ScSbS (No. 129)
functional: r2SCAN meta-GGA
DOS within ~0.2 eV of EF: 0.101 states/eV per atom

NbVFe6 (No. 187)
functional: DFT (PBEsol)
DOS within ~0.2 eV of EF: 1.390 states/eV per atom
spin polarization near EF: -34.95 %
largest on-site spin moment: 0.837 Bohr magnetons

Mg2Au3Ag4 (No. 12), at 5 GPa
functional: DFT (PBEsol)
DOS within ~0.2 eV of EF: 0.232 states/eV per atom

WSbBi (No. 139), +1.6% uniaxial strain along [001]
functional: HSE06 hybrid DFT
DOS within ~0.2 eV of EF: 0.329 states/eV per atom

Ni4Al5 (No. 2)
functional: HSE12s+SOC
DOS within ~0.2 eV of EF: 0.235 states/eV per atom

GeC (No. 156), -3% biaxial strain in the (0001) plane
functional: rev-vdW-DF2
DOS within ~0.2 eV of EF: 0.181 states/eV per atom
total energy per atom referenced to zero strain: 22.80 meV atom⁻¹
mean in-plane stress (negative in compression): -10.30 GPa

V5Te2 (I4/mmm)
functional: OFR2
DOS within ~0.2 eV of EF: 0.974 states/eV per atom

Co2Ga2Sn (No. 164)
functional: r2SCAN meta-GGA
DOS within ~0.2 eV of EF: 0.697 states/eV per atom
G_Hill: 64.80 GPa
Young's modulus E in the Hill approximation: 169.2 GPa
elastic constant C11: 234.6 GPa
elastic constant C12: 106.8 GPa
elastic constant C13: 82.60 GPa

LaAg2Si2 (No. 139)
functional: r2SCAN meta-GGA
DOS within ~0.2 eV of EF: 0.245 states/eV per atom

K2Li2CuPdS4 (No. 8)
functional: DFT (PBEsol)
DOS within ~0.2 eV of EF: 0.237 states/eV per atom

Ba2Li6In (No. 164), +1.5% uniaxial strain along [0001]
functional: DFT (PBEsol)
remark: doubtful: the k-mesh, or the interpolation on it, may be too coarse
DOS within ~0.2 eV of EF: 0.588 states/eV per atom
total energy per atom referenced to zero strain: 0.056 meV atom⁻¹
σ (uniaxial, tension positive): 0.224 GPa

6R-TaS2 (R3m)
functional: HSE06+D3(BJ)
DOS within ~0.2 eV of EF: 0.391 states/eV per atom